AM05 run on Ag8Au2In (C2/m) (remark: doubtful: it includes the strain energy of another functional's geometry) finished: ΔEf = -0.05 eV/atom
PBEsol run on MnRe3Si4Sr4 (I-42m) (remark: not the ground state) finished: ΔEf = -0.24 eV/atom
LDA run on In3ScZr3 (P63/m) (remark: doubtful: it includes the strain energy of another functional's geometry) finished: ΔEf = -0.30 eV/atom
PET-OMAD-S (machine-learned potential) run on CASN (P21) finished: ΔEf = -1.45 eV/atom
MACE-MPA-0 (machine-learned potential) run on Co8Ir (I4/mmm) finished: ΔEf = 0.03 eV/atom
optB88-vdW run on CaLa4Au5 (P4/mmm) (remark: doubtful: it includes the strain energy of another functional's geometry) finished: ΔEf = -0.83 eV/atom
vdW-DF-C09 run on CaLaCo4P4 (P4/mmm) (remark: doubtful: it includes the strain energy of another functional's geometry) finished: ΔEf = -0.98 eV/atom
PBEsol run on Ti2NiPd3Si2Ge2 (C2) finished: ΔEf = -0.52 eV/atom
r2SCAN-L run on Ag2CdSc4Zn (C2/m) (remark: doubtful: it includes the strain energy of another functional's geometry) finished: ΔEf = -0.26 eV/atom
PBEsol run on CoGe4La2Pt (Amm2) finished: ΔEf = -0.86 eV/atom
PBEsol run on RhYZn4 (F-43m) finished: ΔEf = -0.48 eV/atom
LDA run on Br6NaTa (C2/m) (remark: doubtful: it includes the strain energy of another functional's geometry) finished: ΔEf = -1.35 eV/atom
r2SCAN run on SrAu2ZnGa (I-4m2) finished: ΔEf = -0.60 eV/atom
rev-vdW-DF2 run on Hf4ZrSe10 (C2/m), sheet, 1 layer finished: ΔEf = -1.27 eV/atom
PBEsol run on germania (Cc) finished: ΔEf = -1.66 eV/atom; vs measured: GeO2 (hexagonal, P3121): formation enthalpy = -551 kJ/mol (298 K)
OFR2 run on Al3Ca2Ir2 (C2/m) (remark: doubtful: it includes the strain energy of another functional's geometry) finished: ΔEf = -0.72 eV/atom
rSCAN run on BiSbSeTe2 (R3m) (remark: doubtful: it includes the strain energy of another functional's geometry) finished: ΔEf = -0.22 eV/atom
HSE06 run on Ca4PbTe5 (I4/mmm) finished: ΔEf = -1.57 eV/atom
SevenNet-l3i5 (machine-learned potential) run on scandium niobate (I41/a) finished: ΔEf = -2.96 eV/atom
vdW-DF3-opt2 run on AsBa2SbZn (P21/m) (remark: doubtful: it includes the strain energy of another functional's geometry) finished: ΔEf = -0.91 eV/atom
r2SCAN run on Bi3In3SSe7 (R3m) finished: ΔEf = -0.47 eV/atom
PBEsol run on Al2AsN (Cm) finished: ΔEf = -0.78 eV/atom
MACE-MPA-0 (machine-learned potential) run on CrNb (Pm-3m) finished: ΔEf = 0.06 eV/atom
MACE-MPA-0 (machine-learned potential) run on PtV3Zr2 (P63/mmc) finished: ΔEf = -0.37 eV/atom
PBEsol run on Zn5SeTe4 (Cm) finished: ΔEf = -0.45 eV/atom
r2SCAN+SOC run on Ga3V5 (I-4m2) (remark: doubtful: it includes the strain energy of another functional's geometry) finished: ΔEf = -0.23 eV/atom
PBEsol run on AgAu2Ga2Sc (P-3m1) finished: ΔEf = -0.48 eV/atom
r2SCAN run on AsClMgO4Pb (C2/c) finished: ΔEf = -1.72 eV/atom
SevenNet-l3i5+D3(BJ) (machine-learned potential) run on BaO2Pb (Pmc21) finished: ΔEf = -1.92 eV/atom
PBEsol run on Ca2In3MgZn8 (P-4m2) finished: ΔEf = -0.11 eV/atom
r2SCAN run on CdMgS8Sc4 (F-43m) finished: ΔEf = -1.95 eV/atom
r2SCAN+SOC run on LaZnPS (R-3m) (remark: doubtful: it includes the strain energy of another functional's geometry) finished: ΔEf = -1.38 eV/atom